Computed values

Formula	Space group	Method	Excess of the least direct gap over the band gap by DD-r2SCANH [eV]
zabuyelite (Li2CO3)	-	DD-r2SCANH	0.42
RbAsO2	Ibam	DD-r2SCANH with spin-orbit coupling	0.00
Ca7Se6Cl2	P4/mmm	DD-r2SCANH with spin-orbit coupling	0.00
BPO4	P1	DD-r2SCANH	0.19